## orthorhombic WO₃ (#57), S_O defect (site 1 of 3), 1 in 24
HSE06 results
ΔE_sub: 3.92 eV

## monoclinic PdV₂Te₆ (#12), ultrathin sheet, 2 layers
r²SCAN+D3(BJ) results
magnetization M: 0.35 μB/atom

## (001)-oriented orthorhombic ScZr₂Bi surface (#63), 6.4 Å film
r²SCAN results
average nearest-neighbor distance ⟨dNN⟩: 2.996 angstrom
film thickness (nucleus to nucleus): 4.479 angstrom
minimum nearest-neighbour distance: 2.937 angstrom

## monoclinic TiAsS₄ (#10), ultrathin sheet, 1 layer
r²SCAN+D3(BJ) results
calculated energy band gap: 0.00 eV

## trigonal Hf₄TiS₄Se₆ (#156), neutral v_S defect (site 1 of 4), 45-atom cell
r²SCAN+D3(BJ) results
average outward breathing displacement of the defect's nearest neighbours: 0.289 angstrom
maximum host-atom displacement: 0.312 angstrom

## monoclinic Cd₅HgS₅Se (#6)
r²SCAN results
volume: 26.1 Å^3/atom

## (100)-oriented tetragonal FePdNi surface (#107), 3.9 Å film
r²SCAN results
magnetization M: 1.48 μB/atom

## NbS2F2 (P-1), sheet, 2 layers
HSE06+D3 results
average nearest-neighbor distance ⟨dNN⟩: 2.065 angstrom
vertical distance between the top and bottom atoms: 10.20 angstrom
mean interlayer spacing ⟨d⟩: 6.164 angstrom

## (100)-oriented monoclinic CsVSe₂ surface (#15), 10.5 Å film
r²SCAN results
E_surf: 0.20 J m-2

## NbW3 (Immm)
r²SCAN results
density of states within about 0.4 eV of the Fermi energy: 0.389 states/eV per atom

## LaAuAs (P3m1)
GGA-PBEsol results
minimum optical phonon frequency ω_min at the Γ point (imaginary modes negative): 34.61 1/cm

## monoclinic Zn₆SeTe₅ (#6), neutral Zn_Te defect (site 5 of 5), 24-atom cell
TASK results
calculated widest DOS gap near the Fermi level EF: 0.530 eV
calculated energy gap between occupied and unoccupied states: 0.000 eV